Simulation summary

Q: What does RPBE give for a regular Si-O bond near the interface of HfO2/nitrided SiO2 on Si(001) (1.4 Å into the amorphous SiO2 from interface 2, the first interface of SiO2 with HfO2, total charge 0, reaction: Si-O + H2O → Si-OH + H-O) (remark: one path at one site in one model; the reactants have a lower arrangement; not checked against measurements)?
A: The E_a,fwd is 1.08 eV and the reaction energy is 0.62 eV.